{"formula": "W solute at the Σ9(221)[11̄0] STGB in fcc Ir", "case": "Ir substitutional site, 0.6 Å off the boundary plane, 1 solute/0.89 nm²", "xc": "r2SCAN meta-GGA", "remark": "this method missed its lab check", "segregation energy from a substitutional site in bulk Ir (negative if bound) [eV]": 0.37}
{"formula": "interfacial Co in the Ir(111)/SiO₂(0001) coincidence interface (crystalline SiO₂, α-quartz structure, O-terminated)", "case": "0.83 nm² of interface per solute atom, surface cell ratio 13:4, relative rotation 13.9°, residual SiO₂ strain -0.4% / -0.4%", "xc": "r2SCAN meta-GGA", "remark": "not checked against measurements; an idealized interface, with no sites tried inside the SiO2; the partner has distorted", "segregation energy from a substitutional site in bulk Ir (negative if bound) (most stable site) [eV]": -1.34}